Calculated properties

We ran GGA-PBEsol on the band of the Mo-P stretch of P bonded to three In and Mo (mixed with the motion of the slab's own bonds; one mode per cell) at the reacting site after the step MoO2Cl2 → MoO2Cl* + Cl* on bare (110) surface of InP (1.5 nm² cell) (remark: the product may have lower forms) and found that its mean length of the bonds involved in the stretch is 2.349 Å.

We ran G0W0@ωB97X-D3(BJ)//ωB97X-D3(BJ) on gaseous Rh(MeCp)(C2H4)2 (name: bis(ethylene)(methylcyclopentadienyl)rhodium) (remark: not checked against measurements) and found that its negative of the energy of occupied level 7 relative to vacuum, counted from the highest, degenerate levels grouped is 10.4 eV, its negative of the energy of occupied level 8 relative to vacuum, counted from the highest, degenerate levels grouped is 10.6 eV, its negative of the energy of occupied level 9 relative to vacuum, counted from the highest, degenerate levels grouped is 12.0 eV, its negative of the energy of occupied level 10 relative to vacuum, counted from the highest, degenerate levels grouped is 12.6 eV, its negative of the energy of occupied level 11 relative to vacuum, counted from the highest, degenerate levels grouped is 12.8 eV and its negative of the energy of occupied level 12 relative to vacuum, counted from the highest, degenerate levels grouped is 12.9 eV.

When an In atom (neighbours O at 2.00, 2.06, 2.07 and 2.14 Å; nearest metal Zn at 3.34 Å; 2.29 Å from the defect) at an O vacancy (charge +2; the missing O was bonded to 1 In, 1 Ga and 1 Zn; nearest metals Zn at 1.8 Å, In at 2.3 Å, Ga at 2.5 Å, Ga at 3.5 Å and In at 4.0 Å) in amorphous InGaZnO4 of low density (5.24 g/cm³) is calculated with HSE06 ΔSCF on r2SCAN geometries (remark: not checked against measurements; a learned potential made the glass; includes a lasting rearrangement of the glass; without the cell's charged background, about 0.2 eV higher per unit of positive charge), the In 3d binding energy relative to the average for indium in the defect-free film is 0.45 eV.

We ran r²SCAN on an O atom (bonded to 3 Ga; 3.71 Å from the defect) at an O vacancy holding one H (charge +1; as H on metal; the missing O was bonded to 3 Ga; nearest metals Ga at 1.6 Å, Ga at 2.7 Å, Ga at 3.2 Å, Ga at 3.4 Å and Zn at 3.4 Å) in amorphous GaZnO_x (Ga/Zn = 2/1) (remark: such values missed their lab check; a learned potential made the glass) and found that its ¹⁷O quadrupole coupling C_Q (eQV_zz/h) is 5.89 MHz and its quadrupolar asymmetry is 0.47.